PBEsol gives a (10-10) slab of Mn2Ga2Sn (P-3m1) (11.3 Å thick film) a surface energy of 1.46 J m-2.
vdW-DF2 gives Zn replacing Ga (Zn_Ga) in Sc2RhGa3 (P63/mmc) (1 out of 18) (remark: doubtful: it includes the strain energy of another functional's geometry) a substitution energy E_sub of -0.43 eV.